Computed values

At the r2SCAN level, La3ZnO (space group Cmcm) (spin-orbit: if heavy) shows a resistivity at 300 K of a square wire 8 nm wide in r2SCAN, with any correction for spin-orbit coupling of 110.4 μΩ cm.
According to r2SCAN, UNi4Cu (space group F-43m, cubic) has a magnetic moment of 0.14 μB per atom.